With r2SCAN+rVV10 with HSE06 band edges, we obtain for Cr(110) on β-gallia-type Ga₂O₃(010) (remark: the interface didn't stay intact) an electron Schottky barrier of 0.36 eV.
With r2SCAN+rVV10 with HSE06 band edges, we obtain for I4/mcm Fe₂B(001) on P-42₁m AgYTe₂(001) (remark: this method failed a lab check: a barrier's change between two metals on one substrate) an electron Schottky barrier of 0.31 eV and a hole Schottky barrier of 1.12 eV.
Calculations on a Pb/4H-SiC(0001) stack with r2SCAN with HSE06 band edges (remark: this method failed its lab check) yield an electron Schottky barrier of 1.38 eV and a hole Schottky barrier of 1.75 eV.
Calculations on a Pb/GaAs(110) stack with r2SCAN with HSE06 band edges (remark: this method failed a lab check: a barrier's change between two contacts on one III–V crystal; this method failed a lab check: a barrier's change between two nitrides or other such compounds on Si or Ge) yield an electron Schottky barrier of 0.82 eV and a hole Schottky barrier of 0.40 eV. As measured, Pb on GaAs has a Schottky barrier for electrons of 0.91 eV (300 K, n-type; average where reported values spread) and a Schottky barrier for holes of 0.52 eV (single crystal, (100) face, p-type, I-V).
With r2SCAN with HSE06 band edges, we obtain for YTe on 6H-SiC(000-1) (remark: this method failed its lab check) an electron Schottky barrier of 2.03 eV and a hole Schottky barrier of 0.88 eV.
Calculations on Cmcm ScSi(010) on R-3c Ga₂O₃(10-11) with r2SCAN+rVV10 with HSE06 band edges (remark: this method failed a lab check: a barrier's change between two metals on one substrate) yield an electron Schottky barrier of 0.41 eV and a hole Schottky barrier of 4.22 eV.
Calculations on H_i at the Au(001)/GaAs(001) interface (1.56×10¹⁴ atoms/cm²) with HSE06 (remark: a lone dopant may differ; an idealized interface; the same calculation in r2SCAN failed its lab check on Si and Ge) yield an electron barrier height of 0.77 eV and a Schottky barrier height to p-type material, φ_Bp of 0.58 eV.
With r2SCAN+rVV10 with HSE06 band edges, we obtain for P6₃/mmc PtSb(10-10) on P4₁2₁2 SiO₂(100) (remark: this method failed a lab check: a barrier's change between two metals on one substrate) an electron Schottky barrier of 3.66 eV and a hole Schottky barrier of 3.89 eV.
With r2SCAN with HSE06 band edges, we obtain for an Ag₃In/diamond(001) stack (remark: this method failed its lab check) an electron Schottky barrier of 4.32 eV and a hole Schottky barrier of 0.98 eV.
Calculations on Pt in place of Ti at the interface of C49-TiSi2(010) on Si(001) (1.69×10¹⁴ per cm²) with HSE06 (remark: another sort of site lies lower; an idealized interface; the same calculation in r2SCAN failed its lab check) yield an electron barrier height of 0.72 eV and a Schottky barrier height to p-type material, φ_Bp of 0.43 eV.
With r2SCAN+rVV10 with HSE06 band edges, we obtain for Pm-3m VIr₃(100) on Pa-3 RuS₂(100) (remark: this method failed a lab check: a barrier's change between two metals on one substrate) an electron Schottky barrier of 0.06 eV and a hole Schottky barrier of 1.68 eV.
Calculations on amorphous SnO2 on GaN with r2SCAN with hybrid band edges (remark: a learned potential made the glass; this method failed a lab check: barrier for electrons) yield a conduction-band offset (insulator minus the semiconductor) of -1.19 eV.
Calculations on Sn(100) on ZnTiO3(0001) (ilmenite structure) with r2SCAN+rVV10 with HSE06 band edges yield an electron Schottky barrier of 1.70 eV.
With r2SCAN+rVV10 with HSE06 band edges, we obtain for Pm-3n Nb₃Ge(111) on R3m InSe(0001) (remark: this method failed a lab check: a barrier's change between two metals on one substrate) an electron Schottky barrier of 0.77 eV and a hole Schottky barrier of 0.36 eV.
Calculations on P6/mmm LaCu₂(10-11) on R-3m NaInS₂(10-14) with r2SCAN+rVV10 with HSE06 band edges (remark: this method failed a lab check: a barrier's change between two metals on one substrate) yield an electron Schottky barrier of 0.18 eV and a hole Schottky barrier of 2.63 eV.
With r2SCAN with HSE06 band edges, we obtain for an In/GaN(10-10) stack (remark: this method failed its lab check) an electron Schottky barrier of 0.93 eV and a hole Schottky barrier of 2.22 eV.
Calculations on Pm-3m CoAl(110) on Ia-3 Lu₂O₃(110) with r2SCAN+rVV10 with HSE06 band edges (remark: this method failed a lab check: a barrier's change between two metals on one substrate) yield an electron Schottky barrier of 2.02 eV and a hole Schottky barrier of 3.70 eV.
Calculations on a ZrGa/4H-SiC(0001) stack with r2SCAN with HSE06 band edges (remark: this method failed its lab check) yield an electron Schottky barrier of 0.95 eV and a hole Schottky barrier of 2.19 eV.
Calculations on Fm-3m Pt(100) on C2/m MgMoO₄(110) with r2SCAN+rVV10 with HSE06 band edges (remark: this method failed a lab check: a barrier's change between two metals on one substrate) yield an electron Schottky barrier of 1.65 eV and a hole Schottky barrier of 3.46 eV.
Calculations on an amorphous Sr₀.₈Ti₀.₂O₁.₂/GaN gate stack with r2SCAN with hybrid band edges (remark: a learned potential made the glass; this method failed a lab check: barrier for electrons) yield a conduction-band offset (insulator minus the semiconductor) of 1.675 eV.
Calculations on a TaV₂/Ge(110) stack with r2SCAN with HSE06 band edges (remark: this method failed its lab check) yield an electron Schottky barrier of 0.75 eV and a hole Schottky barrier of -0.10 eV.
Calculations on PdZn on AlGaN2(000-1) with r2SCAN with HSE06 band edges (remark: this method failed its lab check) yield an electron Schottky barrier of 2.78 eV and a hole Schottky barrier of 1.41 eV.
Calculations on Pm-3m HfIr₃(110) on Fd-3m La₂Hf₂O₇(110) with r2SCAN+rVV10 with HSE06 band edges (remark: this method failed a lab check: a barrier's change between two metals on one substrate) yield an electron Schottky barrier of 2.22 eV and a hole Schottky barrier of 3.68 eV.
Calculations on an IrSn/4H-SiC(0001) stack with r2SCAN with HSE06 band edges (remark: this method failed its lab check) yield an electron Schottky barrier of 2.17 eV and a hole Schottky barrier of 0.97 eV.